First-principles data

Calculations on Na3Ca3AlSb4 (P63mc) with r2SCAN+rVV10 yield a shear modulus of 18.0 GPa, a Young's modulus of 45.9 GPa, a Poisson ratio of 0.27, a density of 3.58 g/cm³, a hydrostatic bulk modulus of 33.4 GPa and a universal anisotropy index of 0.05.